First-principles data

formula	symmetry	system	method	remark	result
a-In–Ga–Zn–O with cation ratio In:Ga:Zn = 2:3:1	-	O atom (bonded to 2 In and 2 Ga; 2.71 Å from the defect) at an O vacancy holding two H (charge 0; as two H on metals; the missing O was bonded to 2 In and 2 Ga; nearest metals Ga at 2.2 Å, In at 2.3 Å, In at 2.4 Å, Ga at 2.5 Å and In at 3.4 Å)	HSE06 on r²SCAN geometries	such values missed their lab check; a learned potential made the glass; the sign means little, as η is near 1	C_Q(¹⁷O) -2.87 MHz
gas-phase oxidative addition Pt(acac)2 + CH3OH → PtH(CH3O)(acac)2	-	acac: acetylacetonate	transition-state theory with Eckart tunneling on r²SCAN-D4//ωB97X-D3(BJ)	the same calculation in ωB97M-V missed its lab check on rates; may be far slower at low pressure	log10 of the high-pressure-limit rate constant (cm³ molecule⁻¹ s⁻¹) at 100 °C -36.3; log10 of the high-pressure-limit rate constant (cm³ molecule⁻¹ s⁻¹) at 200 °C -31.7; log10 of the high-pressure-limit rate constant (cm³ molecule⁻¹ s⁻¹) at 300 °C -28.5; log10 of the high-pressure-limit rate constant (cm³ molecule⁻¹ s⁻¹) at 400 °C -26.3
4H-silicon carbide	-	vanadium at the Si position next to a Si-site vacancy, at the h site of Si and the k site of Si, spin moment 1 μB in charge state -2 and 0 μB in charge state -3	DD-r²SCAN	the spin is unsure; may be a broken-symmetry spin state; such values missed their lab check	spectral width of the emission at T = 0 K (h⁺ capture, initial q = -3) 0.35 eV
monoclinic hafnium oxide	P21/c	Ir at the Hf position, charge +2, spin 3/2, about C1 symmetry, nucleus: O with 1 Ir at 1.95 Å and 3 Hf at 2.28 to 2.57 Å, 1.95 Å from the atom with the most spin	r²SCAN on HSE06 geometries	the ground state is unsure	¹⁷O quadrupolar coupling constant CQ -4.37 MHz; Voronoi spin population of the atom 0.228 electrons
SiHI2_ad → SiHI_ad + I_ad on the (010) facet of ScSi terminated by both Sc and Si (axis lengths c < a < b)	-	-	harmonic transition-state theory on optB88-vdW//rev-vdW-DF2	the same calculation in rev-vdW-DF2 missed its lab check on barriers; the saddle has no imaginary mode on a rigid slab; a reactant or product has no intact minimum; further bonds break past the saddle	base-10 logarithm of the forward reaction rate constant in s⁻¹ at 200 °C 12.3; base-10 logarithm of the forward reaction rate constant in s⁻¹ at 300 °C 12.3; base-10 logarithm of the forward reaction rate constant in s⁻¹ at 400 °C 12.3
α-cristobalite SiO2(101) with a surface fluorine density of 4.9 nm⁻²	-	etch step (*O)3SiF + H(g) → (*O)2SiF• + *OH (H• breaking the Si-O back bond, from the O side), 1.63 nm² slab model	HSE06-D3(BJ)//r²SCAN+rVV10	not checked against measurements	adsorption energy of the pre-reaction complex (negative if exothermic) -0.03 eV; E(product) − E(separated reactants) 1.06 eV; energy of reaction from isolated reactants to product at the most favorable site sampled 0.75 eV
gaseous AlMe2(vinyl)	-	name: dimethyl(vinyl)aluminium	binary-encounter-Bethe (BEB) theory on G0W0 levels//ωB97X-D3(BJ)	not checked against measurements	electron collisional ionisation rate coefficient in a Maxwellian plasma with kT_e = 2 eV 4.1e-16 m³/s; electron collisional ionisation rate coefficient in a Maxwellian plasma with kT_e = 3 eV 3.4e-15 m³/s; electron collisional ionisation rate coefficient in a Maxwellian plasma with kT_e = 5 eV 2.2e-14 m³/s; electron collisional ionisation rate coefficient in a Maxwellian plasma with kT_e = 10 eV 1.1e-13 m³/s
beryllium-doped Si3Ge (P-4m2) containing 7.5×10²⁰ cm⁻³ of substitutional Be_Ge (6.25% of that sublattice)	-	neutral dopants arranged periodically in an ordered alloy, fixed undoped r2SCAN cell, without spin-orbit interaction	LAK on r²SCAN geometries	not checked against measurements	doping-induced valence band edge shift (aligned at the host cores) 0.196 eV; spectral weight PKm(k) of the valence band edge state 94 %; Be character at the top of the valence band 4.1 %; ΔE_CBM (doped minus undoped, host cores aligned) 0.118 eV; conduction-band-edge spectral weight after doping 94 %; CBM weight on Be 0.6 %